Calculated properties

Compound & Case & Method & Remark & Result \\
\hline
amorphous SiO$_{2}$ with 4.1 OH per 100 Å² of surface & reaction [C5H13O2Si]* + Mo(cht)(CO)3 → [C5H13O2Si]Mo(cht)(CO)2* + CO (Mo(cht)(CO)3 = tricarbonyl(cycloheptatriene)molybdenum) at a full inhibitor layer of trimethoxy(propyl)silane (bound by Si(nPr)(OMe)3 + H* → SiC5H13O2* + CH4O; 2.8 per nm²), 10 Pa gas pressure, 1.45 nm² cell & transition-state theory on optB88-vdW//r2SCAN+rVV10 & not checked against measurements; an unconfirmed saddle; one patch of a glass that a learned potential made; the slab has a lower form; with estimated vibrations & k$_{B}$ T² d ln k/dT for the reaction from the adsorbed state at 250 °C 1.80 eV; log10 of the first-order rate constant for reaction of the adsorbed species, in s⁻¹, at 250 °C -4.7; log10 of the backward rate constant (s⁻¹) at 250 °C 11.7; lg of the reactive collision probability at the surface at 250 °C -16.2 \\
W(110) (clean surface) & reaction Hf(MeCp)2Me(OMe) → C14H19HfO* + H* (by C-H scission; Hf(MeCp)2Me(OMe) = methoxo(methyl)bis(methylcyclopentadienyl)hafnium) at a full inhibitor layer of (dimethylamino)trimethylsilane (bound by SiMe3(NMe2) → SiC5H14N* + ½ H2; 2.0 per nm²), 10 Pa gas pressure, 1.48 nm² cell & transition-state theory on r2SCAN+rVV10 & not checked against measurements; from a constrained structure, not a true saddle; the inhibitors move aside, over an unknown barrier; the top may be a constrained point on the way into the layer; with estimated vibrations & k$_{B}$ T² d ln k/dT for the reaction from the adsorbed state at 250 °C 0.63 eV; log10 of the first-order pre-exponential factor for reaction of the adsorbed species in s⁻¹ at 250 °C 10.1; log10 of the first-order rate constant for reaction of the adsorbed species, in s⁻¹, at 250 °C 4.1; log10 of the backward rate constant (s⁻¹) at 250 °C 2.0; lg of the reactive collision probability at the surface at 250 °C -10.0 \\
amorphous Al2O3 with 7.2 OH per nm² & reaction C2H3O2* + H2 → AcOH + H* at a full inhibitor layer of acetic acid (bound by AcOH + OH* → C2H3O2* + H2O; 5.4 per nm²), 1.11 nm² cell, gas at 10 Pa & transition-state theory on HSE06-D3(BJ)//r2SCAN+rVV10 & r2SCAN+rVV10 missed its lab check on layers' densities and losses; one patch of a glass that a learned potential made; the reference surface relaxed to a lower form; the slab has a lower form & k$_{B}$ T² d ln k/dT for the reaction from the adsorbed state at 250 °C 1.35 eV; log10 of the first-order rate constant for reaction of the adsorbed species, in s⁻¹, at 250 °C -2.7; log10 of the backward rate constant (s⁻¹) at 250 °C 12.9; lg of the reactive collision probability at the surface at 250 °C -15.8 \\
Ru(0001) (clean surface) & reaction Hf(OtBu)4 → C16H35HfO4* + H* (by C-H scission; Hf(OtBu)4 = tetrakis(tert-butoxo)hafnium) at a full inhibitor layer of trimethoxy(propyl)silane (bound by Si(nPr)(OMe)3 → SiC6H15O3* + ½ H2; 1.9 per nm²), 10 Pa gas pressure, 1.57 nm² cell & transition-state theory on r2SCAN+rVV10 & not checked against measurements; an unconfirmed saddle; the inhibitors move aside, over an unknown barrier; with estimated vibrations & k$_{B}$ T² d ln k/dT for the reaction from the adsorbed state at 250 °C 1.18 eV; log10 of the first-order pre-exponential factor for reaction of the adsorbed species in s⁻¹ at 250 °C 11.4; log10 of the first-order rate constant for reaction of the adsorbed species, in s⁻¹, at 250 °C 0.0; log10 of the backward rate constant (s⁻¹) at 250 °C 5.8; lg of the reactive collision probability at the surface at 250 °C -12.2 \\
TiN (100), bare & reaction iPrOH → OiPr* + H* (by O-H scission, with the H going to the surface's N; iPrOH = isopropanol), 10 Pa gas pressure, 1.16 nm² cell & transition-state theory on r2SCAN+rVV10 & this method missed its lab check on sticking probabilities; its electronic state is in doubt & k$_{B}$ T² d ln k/dT for the reaction from the adsorbed state at 250 °C 0.21 eV; log10 of the first-order pre-exponential factor for reaction of the adsorbed species in s⁻¹ at 250 °C 12.8; log10 of the first-order rate constant for reaction of the adsorbed species, in s⁻¹, at 250 °C 10.8; log10 of the backward rate constant (s⁻¹) at 250 °C 10.9; log10 of the gross forward rate per site in s⁻¹ at 250 °C, not corrected for the reverse reaction 4.5 \\
amorphous HfO$_{2}$ with 6.7 OH per 100 Å² of surface & reaction [C11H19O2]* + HfCl4 → Cl* + [C11H19O2]HfCl3* at a full inhibitor layer of 2,2,6,6-tetramethyl-3,5-heptanedione (enol) (bound by Hthd + OH* → C11H19O2* + H2O; 1.7 per nm²), 10 Pa gas pressure, 1.19 nm² cell & transition-state theory on rev-vdW-DF2//r2SCAN+rVV10 & not checked against measurements; an unconfirmed saddle; one patch of a glass that a learned potential made; with estimated vibrations & k$_{B}$ T² d ln k/dT for the reaction from the adsorbed state at 250 °C 0.49 eV; log10 of the first-order rate constant for reaction of the adsorbed species, in s⁻¹, at 250 °C 6.6; log10 of the gross forward rate per site in s⁻¹ at 250 °C, not corrected for the reverse reaction -3.5 \\
Cu(111) (clean surface) & reaction [C6H6N]* + Hf(MeCp)2Me(OMe) → Me* + [C6H6N]Hf(MeCp)2(OMe) (Hf(MeCp)2Me(OMe) = methoxo(methyl)bis(methylcyclopentadienyl)hafnium) at a full inhibitor layer of aniline (bound by aniline → C6H6N* + ½ H2; 5.4 per nm²), less one molecule per cell,, 10 Pa gas pressure, 1.48 nm² cell & transition-state theory on r2SCAN+rVV10 & not checked against measurements; a higher saddle may lie on the way; a surface atom is drawn up, over an unknown barrier; an inhibitor lifts off the surface, over an unknown barrier; from a constrained structure, not a true saddle; with estimated vibrations & k$_{B}$ T² d ln k/dT for the reaction from the adsorbed state at 250 °C 1.91 eV; log10 of the first-order pre-exponential factor for reaction of the adsorbed species in s⁻¹ at 250 °C 11.6; log10 of the first-order rate constant for reaction of the adsorbed species, in s⁻¹, at 250 °C -6.8; log10 of the backward rate constant (s⁻¹) at 250 °C 9.7; lg of the reactive collision probability at the surface at 250 °C -20.7 \\
amorphous Si$_{3}$N$_{4}$ with 4.3 NH$_{2}$ and 4.3 NH per 100 Å² of surface & reaction [C5H9O2]* + MoO2Cl2 → Cl* + [C5H9O2]MoO2Cl at a full inhibitor layer of pivalic acid (bound by tBuCOOH + NH2* → C5H9O2* + NH3; 3.4 per nm²), 10 Pa gas pressure, 1.16 nm² cell & transition-state theory on r2SCAN+rVV10 & not checked against measurements; a higher saddle may lie on the way; an unconfirmed saddle; its edge-sharing tetrahedra may be unusually reactive; one patch of a glass that a learned potential made; the slab has a lower form; with estimated vibrations & k$_{B}$ T² d ln k/dT for the reaction from the adsorbed state at 400 °C 2.30 eV; log10 of the first-order pre-exponential factor for reaction of the adsorbed species in s⁻¹ at 400 °C 12.4; log10 of the first-order rate constant for reaction of the adsorbed species, in s⁻¹, at 400 °C -4.9; lg of the reactive collision probability at the surface at 400 °C -19.8 \\
Mo(110) (clean surface) & reaction Mo(PhEt)2 → C16H19Mo* + H* (by C-H scission; Mo(PhEt)2 = bis(ethylbenzene)molybdenum) at a full inhibitor layer of ethanol (bound by EtOH → C2H5O* + ½ H2; 5.9 per nm²), 10 Pa gas pressure, 1.54 nm² cell & transition-state theory on rev-vdW-DF2//r2SCAN+rVV10 & not checked against measurements; an unconfirmed saddle; with estimated vibrations & k$_{B}$ T² d ln k/dT for the reaction from the adsorbed state at 250 °C 0.99 eV; log10 of the first-order rate constant for reaction of the adsorbed species, in s⁻¹, at 250 °C 2.9; log10 of the backward rate constant (s⁻¹) at 250 °C 3.9; lg of the reactive collision probability at the surface at 250 °C -12.5 \\